Computed values

1. ZnEt2 adsorbed on bare Ge(100), with buckled dimers (p(2×2)), coverage 0.78 per nm², reacted: split into ZnC2H5 (on Ge) and C2H5 (on Ge), 1 Zn-C bond opened: r2SCAN+rVV10 (remark: this method missed its lab check; other products may be lower) reactive adsorption energy from the gas (negative if exothermic) -2.41 eV
2. SiMe3(NHSiMe3) adsorbed on bare Si(100), with buckled dimers (p(2×2)), coverage 0.85 per nm², reacted: split into SiC3H9 (on Si) and SiC3H10N (on Si), 1 Si-N bond opened: r2SCAN+rVV10 (remark: this method missed its lab check; other products may be lower) reactive adsorption energy from the gas (negative if exothermic) -2.57 eV
3. Se(SiMe3)2 adsorbed on bare Cu(111), coverage 0.67 per nm², reacted: split into SeSiC3H9 (on Cu) and SiC3H9 (on Cu), 1 Se-Si bond opened: rev-vdW-DF2 (remark: the same calculation in r2SCAN+rVV10 missed its lab check; other products may be lower) reactive adsorption energy from the gas (negative if exothermic) -1.49 eV
4. XeF2 adsorbed on β-Si3N4(0001) with 6.0 NH2 and 6.0 NH per nm², coverage 0.67 per nm², reacted: split into Xe (unbound), F (unbound) and F (on Si), 2 Xe-F bonds opened: ωB97M-V//r2SCAN+rVV10 (remark: not checked against measurements) reactive adsorption energy from the gas (negative if exothermic) -3.15 eV
5. HBr adsorbed on OH-terminated amorphous InGaZnO₄ (6.9 OH nm⁻²), coverage 0.86 per nm², reacted: split into Br (on Ga) and H (on O), 1 Br-H bond opened: HSE06-D3//r2SCAN+rVV10 (remark: not checked against measurements; one small patch, and a learned potential made the glass; the surface is metastable, as it has a lower form; other products may be lower) reactive adsorption energy from the gas (negative if exothermic) -2.07 eV
6. Si2Cl6 adsorbed on bare Ta(110), coverage 0.81 per nm², reacted: split into SiCl (on Ta), 5 × Cl (on Ta) and Si (on Ta), 1 Si-Si and 5 Si-Cl bonds opened: rev-vdW-DF2 (remark: the same calculation in r2SCAN+rVV10 missed its lab check; other products may be lower) reactive adsorption energy from the gas (negative if exothermic) -10.31 eV
7. acetylacetone (enol) adsorbed on hydroxylated bixbyite Y2O3(111), with 3.1 bridging OH per nm², coverage 0.52 per nm², reacted: split into C5H7O2 (on Y) and H (on O), 1 O-H bond opened: RPBE-D3//r2SCAN+rVV10 (remark: not checked against measurements; other products may be lower) reactive adsorption energy from the gas (negative if exothermic) -2.11 eV
8. WCl₆ adsorbed on OH-terminated amorphous HfO₂ (6.7 OH nm⁻²), coverage 0.84 per nm², reacted: split into WCl5 (on Hf and O) and Cl (on Hf), 1 W-Cl bond opened: HSE06-D3//r2SCAN+rVV10 (remark: not checked against measurements; one small patch, and a learned potential made the glass; other products may be lower) reactive adsorption energy from the gas (negative if exothermic) -3.03 eV